cubic TiRhBi intermetallic [#216], (331)-oriented surface by r²SCAN (remark: may be polar) → surface energy 1.4 J/m²
monoclinic Zr3TiO8 (zirconium titanium oxide) [#4], (211)-oriented surface by r2SCAN+rVV10 → surface energy 1.5 J/m²
trigonal Sc3BeB3S (10-11) surface [#156] by r²SCAN → surface energy 1.7 J/m²
tetragonal Ti2Co2SnTe (titanium cobalt tin telluride) [#115], (001)-oriented surface, ISPIN = 1 by r2SCAN+rVV10 (remark: may be polar) → surface energy 2.3 J/m²
cubic Pt2Al intermetallic [#225], (210)-oriented surface by r²SCAN → surface energy 1.8 J/m²
BaAg2P4 [Fddd], (151) surface by r2SCAN+rVV10 → surface energy 0.7 J/m²
hexagonal Y2Tc3Rh intermetallic [#194], (10-12)-oriented surface by PBEsol → surface energy 2.2 J/m²
SiCF8 [P-43m], (111) surface by r2SCAN+rVV10 → surface energy 0.1 J/m²